MgTi4Rh5 (space group P4/mmm), (110) surface, 6.6 Å film; HSE06 hybrid DFT (remark: doubtful); N(E) within ~0.2 eV of EF: 0.390 states/eV per atom
Ti6RuAlC4 (space group P-6m2), point defect Sn_Al, 1 in 4; r2SCAN+D3(BJ)-ATM; N(E) within ~0.4 eV of EF: 0.361 states/eV per atom
Ba2NiO4(001) surface (space group I4/mmm), 6.4 Å film; DFT-LDA; calculated band-gap energy: 0.00 eV
Hf2Ti4In3 (space group C2/m), point defect Hf_Ti (q = 0) (next to 1 Hf, 6 In and 5 Ti), 27-atom cell; MS-B86bl; N(E) within ~0.4 eV of EF: 0.923 states/eV per atom
In2GaAlSb4 (space group Amm2), Zn substituting for In, 1 in 8; r2SCAN meta-GGA; cell parameter a: 4.463 angstrom; length of lattice vector b: 8.940 angstrom; unit-cell parameter c: 12.66 angstrom; ⟨dNN⟩ (dopant site, 4-fold coordination): 2.637 angstrom; volume change per atom: -1.574 %
stannite Cu2CdSiTe4(100) surface, 15.2 Å film; DFT-LDA; EA: 4.75 eV
D019 YAl3 (space group P63/mmc), Ga substituting for Al, 1 in 18; LAK (remark: doubtful: it includes the strain energy of another functional's geometry); substitution energy E_sub: -0.12 eV
Te2O3F2 (space group P-1), sheet, 2 layers; r2SCAN+D3(BJ); VBM depth below vacuum: 7.54 eV
ScAuIn(10-10) surface (space group P63/mmc), 12.4 Å film; r2SCAN+SOC; E_vac − EF: 3.12 eV
NiAuIn4 (space group P4/mmm), neutral In-on-Au antisite, 24-atom cell; DFT (PBEsol); N(E) within ~0.4 eV of EF: 0.366 states/eV per atom
Y6AsSe5 (space group C2/m), neutral As-on-Se antisite (site 2 of 3), 36-atom cell; r2SCAN meta-GGA; mean radial displacement of the defect's first coordination shell (positive outward): -0.058 angstrom; largest host-atom relaxation distance: 0.065 angstrom
La2ZnCrO6(11-20) surface (space group R-3), 11.1 Å film; DFT (PBEsol); E_surf: 0.98 J m-2
Mg2LaNbN4 (space group Pmn21), point defect Ba_La, 1 in 4; SevenNet-l3i5 (machine-learned potential); substitution energy E_sub: 2.57 eV
ZrTiPdIn(110) surface (space group P4mm), 12.8 Å film; WC (remark: doubtful: it includes the strain energy of another functional's geometry); E_surf: 1.52 J m-2
BaSn2Ge2(100) surface (space group I4/mmm), 9.8 Å film; HSEsol (remark: doubtful: it includes the strain energy of another functional's geometry); E_surf: 0.41 J m-2
Y2AuSi2 (space group P4/mbm); r2SCAN meta-GGA; volume per atom: 20.3 Å³/atom
Zr6C5(110) surface (space group C2/m), 4.7 Å film; DFT (PBEsol); E_vac − EF: 2.81 eV
TaMo8(100) surface (space group I4/mmm), 9.4 Å film; SevenNet-0 (machine-learned potential); E_surf: 3.15 J m-2
La2Au3AgAl4 (space group P-4m2); GAM; N(E) within ~0.4 eV of EF: 0.621 states/eV per atom
HfMnIr2 (space group Fm-3m), (110) surface, 8.9 Å film; DFT (PBEsol); N(E) within ~0.2 eV of EF: 0.642 states/eV per atom; near-EF spin polarization: 27.03 %; largest local magnetic moment (spin contribution): 3.769 μ_B
Cd5HgTe6 (space group R3), point defect V_Te (q = 0) (site 4 of 4), 24-atom cell; HSE06 hybrid DFT; calculated largest Eg near the Fermi energy: 1.456 eV; calculated ε(lowest unoccupied) − ε(highest occupied): 1.456 eV
NiAs-type MgSe (space group P63/mmc); MACE-MPA-0+D3(BJ) (machine-learned potential); volume per atom: 20.1 Å³/atom
ZrCrB(001) surface (space group P4/nmm), 6.7 Å film; SCAN+rVV10; E_vac − EF: 3.81 eV
InGa3PAs3 (space group P1), Be substituting for Ga (next to 3 As and 1 P), 1 in 12; HSE06 hybrid DFT; substitution energy E_sub: 1.09 eV
AuCu3-type LaSn3; r2SCAN meta-GGA; N(E) within ~0.4 eV of EF: 0.512 states/eV per atom
Ta2V2C3(001) surface (space group C2/m), 10.0 Å film; HSE06 hybrid DFT; calculated band-gap energy: 0.00 eV
PuSb (space group Fm-3m), (001) surface, 15.4 Å film; r2SCAN meta-GGA; E_vac − EF: 4.10 eV
Hf2ZrTaFe8 (space group P3m1); r2SCAN+rVV10; N(E) within ~0.4 eV of EF: 0.598 states/eV per atom; near-EF spin polarization: 8.31 %; largest local magnetic moment (spin contribution): 2.571 μ_B
BaZn2Bi2 (space group P-3m1), (10-11) surface, 10.8 Å film; PET-OMat-S (machine-learned potential); E_surf: 0.17 J m-2
Ca2Al2SiGeO8F2 (space group C2); optB86b-vdW; calculated band-gap energy: 4.78 eV
Y3Pd2Sn3 (space group P-62m); DFT (PBEsol); min. optical phonon freq. at Γ (imag. as negative): 71.46 cm^-1
PdZn8 (space group I4/mmm); BEEF-vdW; N(E) within ~0.2 eV of EF: 0.256 states/eV per atom